Computed values

[PBE+D3(BJ)] ordered W0.5Mo0.5S1.5Te0.5 (No. 156), -3% biaxial strain in the (0001) plane: energy relative to the unstrained structure = 29.78 meV per atom, mean in-plane normal stress in the tension-positive convention = -8.738 GPa
[MACE-MPA-0 (machine-learned potential)] BiSbAs2O10 (No. 2), +2% biaxial strain in the (100) plane, other dimensions held: energy relative to the unstrained structure = 5.049 meV per atom, mean in-plane normal stress in the tension-positive convention = 2.619 GPa
[PET-MAD-S 1.6+D3(BJ) (machine-learned potential)] W4S5Se3 (P3m1), -1% biaxial strain in the (0001) plane: energy relative to the unstrained structure = 3.441 meV per atom, mean in-plane normal stress in the tension-positive convention = -2.937 GPa
[AM05] CdZn3Te4 (Amm2), +1.6% uniaxial strain along [001]: energy relative to the unstrained structure = 0.914 meV per atom, tension-positive uniaxial stress = 0.626 GPa